With RPBE, we obtain for N interstitial at the coincidence-site interface between Si-terminated NiSi₂(111) and Ta-terminated WC-type TaN(0001) (one solute per 0.88 nm² of interface, lattice-matched at 7:12 surface cells with a 10.9° twist, mismatch strain of -1% and -1% taken up by TaN) (remark: the same calculation in r2SCAN missed its lab check; an idealized interface, with no sites tried inside the TaN; the conductor would break within itself first) a change in ideal work of separation per segregant atom, Rice-Wang thermodynamic model, segregant on the NiSi₂ fracture surface (negative if embrittling) of 1.38 eV.
Calculations on an isolated system of one neutral fluorine atom and one neutral rhenium atom (lowest of the calculated electronic states) with scalar-relativistic r²SCAN yield an energy of the next electron configuration found above the lowest at 1.4 Å separation of 0.04 eV, an energy of the next electron configuration found above the lowest at 1.5 Å separation of 0.53 eV and an energy of the next electron configuration found above the lowest at 1.6 Å separation of 0.68 eV.
Calculations on the reaction P-O + H2O → P-OH + H-O of one molecule with one P-O bond in phosphosilicate glass with one P to eight Si (modelled as Si32P4O74) (at one 1.56 Å bond picked for a low transition state, with the attacked P bonded to 4 O, and the leaving O to 1 P and 1 Si at an angle of 153° to the bond) with PBE0-D3(BJ) on r²SCAN+rVV10 geometries (remark: barely checked against measurements; the glass is a bond-switching model; other bonds change too; probably about 0.2 eV too low, to judge by coupled cluster on molecules; the highest of 2 saddles; the H passes by way of another atom; a higher saddle may lie on the way) yield a reaction barrier measured from the free molecule and the empty glass of 0.92 eV and an energy barrier relative to the most stable pre-reaction complex at the bond of 1.40 eV.
Calculations on rupture of the Ge–Si bond of GeH₂(SiH₃)-SiH₃ (a molecular model of SiGe) on water attack assisted by 1,2-diaminoethane in aqueous medium (3 additional explicit water molecules, 1 M etchant, direct pathway without adduct formation) with ωB97M-V/C-PCM//B3LYP-D4 (remark: this method missed its lab check; no saddle was found, so a constrained structure stands in for it) yield a Gibbs energy at 25 °C of transition state 1 (Ge–O formation with Ge–Si scission) with respect to the infinitely separated reactants of 149.7 kJ/mol.
With HSE06 on r²SCAN geometries, we obtain for the I2 stacking fault on (0001) in a random wurtzite Zn0.833Mg0.167O alloy (no solute enrichment or depletion) (remark: the same calculation in r2SCAN missed its lab check) a stacking fault energy (SFE) of 100 mJ/m².
Calculations on the reaction Si-F + HCl → Si-Cl + HF of one molecule with one Si-F bond in amorphous silicon oxyfluoride (SiOF) whose F atomic fraction is 7% (represented by Si₃₆F₈O₆₈) (single 1.58 Å bond chosen as typical, d(Si–F) = 1.58 Å and d(Si–O) = 1.60, 1.60, 1.62 Å at the attacked Si, leaving F coordinated to 1 Si) with transition-state theory on r²SCAN+rVV10 (remark: not checked against measurements; the glass is a bond-switching model; may be several orders of magnitude too high; no tunnelling or back reaction) yield a lg k at 25 °C (rate constant k in s⁻¹, reactant molecule already beside the bond) of -22.0 and a log10(r/s⁻¹) for the per-bond rate r at 25 °C and an equilibrium gas pressure of 1 bar of -22.1.
Calculations on the reaction PhCOOH → C7H5O2* + H* (by O-H scission, opening one of the surface's Si-O bonds; PhCOOH = benzoic acid) on SiOCH model surface of methylated a-SiO₂ (2.8 Si-CH₃/nm², 1.4 OH/nm²) (1.45 nm² of surface per supercell) with r²SCAN+rVV10 (remark: one patch of a glass that a learned potential made; the slab may have a lower form) yield a Bader charge of the reacting Si atom at the transition state of 3.21 e and a Bader charge of the reacting H atom at the transition state of 0.65 e.
Calculations on substitutional Se on the O site in ZnO (charge +2, atom: Se with 1 O at 1.94 Å and 4 Zn at 2.39 to 2.61 Å, part of the defect) with PBEsol ΔSCF on r²SCAN geometries (remark: such values missed their lab check, which had only other elements; less sure, as charge may have moved towards the hole) yield a Se 3d core-level binding energy shift relative to substitutional Se on the O site in charge state 0 of 2.14 eV.